Calculated properties

crystal; case; functional; result
an isolated pair of neutral K and Kr atoms; lowest electronic state found, positive if the Kr end is positive; scalar-relativistic r2SCAN; "dipole moment at a separation of 3.25 Å 1.96 D; dipole moment at a separation of 3.5 Å 1.64 D"
gaseous SiEt3; name: triethylsilicon; ωB97M-V without VV10//ωB97X-D3(BJ); μ 0.68 D
gaseous Pt(N(CH3)2)Cl(CO)2; -; ωB97X-D3(BJ); dipole moment μ 3.55 D
gaseous Y(OH)3; -; PBE0-D3(BJ); "electric dipole moment 0.03 D; energy of the highest occupied molecular orbital -8.00 eV; calculated HOMO-LUMO separation 6.66 eV; ZPE correction to the electronic energy 97.1 kJ mol⁻¹; standard entropy S° at 298 K 342 J/(mol K); harmonic wavenumber of the strongest infrared band 611 1/cm"
gaseous ZnH(iPr); -; PBE0-D3(BJ); "electric dipole moment 0.57 D; energy of the highest occupied molecular orbital -6.77 eV; calculated HOMO-LUMO separation 6.29 eV; ZPE correction to the electronic energy 259.5 kJ mol⁻¹; standard entropy S° at 298 K 327 J/(mol K); harmonic wavenumber of the strongest infrared band 1916 1/cm"
isolated system of one neutral boron atom and one neutral lutetium atom; lowest state found, positive when the dipole vector (− to +) points toward Lu; scalar-relativistic r2SCAN; "dipole moment at a separation of 0.15 Å -0.02 D; dipole moment at a separation of 0.2 Å -0.01 D; dipole moment at a separation of 0.25 Å -0.23 D; dipole moment at a separation of 0.3 Å -0.15 D; dipole moment at a separation of 0.35 Å 0.38 D; dipole moment at a separation of 0.4 Å 0.48 D"
an isolated pair of neutral Li and Tl atoms; lowest electronic state found, positive if the Tl end is positive; scalar-relativistic r2SCAN; "dipole moment at a separation of 0.4 Å -0.86 D; dipole moment at a separation of 0.45 Å -0.81 D; dipole moment at a separation of 0.5 Å -0.84 D; dipole moment at a separation of 0.6 Å -1.29 D; dipole moment at a separation of 0.7 Å -2.29 D; dipole moment at a separation of 0.8 Å -3.16 D"
gaseous BH2OC(CH3)(CHC(CH3)(O)); -; PBE0-D3(BJ); "dipole moment μ 5.04 D; HOMO level -6.92 eV; calculated HOMO/LUMO gap, ΔE(H-L) 5.00 eV; zero-point correction 359.2 kJ mol⁻¹; standard entropy S° at 298 K 371 J/(mol K)"
isolated system of one neutral argon atom and one neutral zirconium atom; lowest state found, positive when the dipole vector (− to +) points toward Zr; scalar-relativistic r2SCAN; "dipole moment at a separation of 2 Å -1.81 D; dipole moment at a separation of 2.2 Å -2.17 D; dipole moment at a separation of 2.4 Å -2.02 D; dipole moment at a separation of 2.6 Å -1.79 D; dipole moment at a separation of 2.8 Å -1.50 D; dipole moment at a separation of 3 Å -1.20 D"
gaseous LaCl3(OH2); name: aquatrichlorolanthanum; ωB97M-V without VV10//ωB97X-D3(BJ); μ 3.43 D
gaseous AlCl2F; -; PBE0-D3(BJ); "dipole moment μ 0.49 D; HOMO level -9.66 eV; calculated HOMO/LUMO gap, ΔE(H-L) 8.12 eV; zero-point correction 15.2 kJ mol⁻¹; standard entropy S° at 298 K 311 J/(mol K)"
isolated system of one neutral arsenic atom and one neutral bismuth atom; lowest state found, positive when the dipole vector (− to +) points toward Bi; scalar-relativistic r2SCAN; "dipole moment at a separation of 0.8 Å -1.37 D; dipole moment at a separation of 0.9 Å -0.73 D; dipole moment at a separation of 1 Å -0.26 D; dipole moment at a separation of 1.1 Å 0.04 D; dipole moment at a separation of 1.2 Å 0.20 D; dipole moment at a separation of 1.3 Å 0.29 D"
gaseous In(HCOO); -; ωB97X-D3(BJ); dipole moment μ 1.42 D
gaseous Mo(tBu)F5; name: (tert-butyl)pentafluoromolybdenum; ωB97M-V without VV10//ωB97X-D3(BJ); μ 4.04 D
isolated system of one neutral germanium atom and one neutral gold atom; lowest state found, positive when the dipole vector (− to +) points toward Au; scalar-relativistic r2SCAN; "dipole moment at a separation of 0.8 Å -1.88 D; dipole moment at a separation of 0.9 Å -0.88 D; dipole moment at a separation of 1 Å -1.70 D; dipole moment at a separation of 1.1 Å -1.11 D; dipole moment at a separation of 1.2 Å -1.12 D; dipole moment at a separation of 1.3 Å -0.62 D"
gaseous GaMe(NEt2); name: (diethylamido)(methyl)gallium; ωB97M-V without VV10//ωB97X-D3(BJ); μ 0.43 D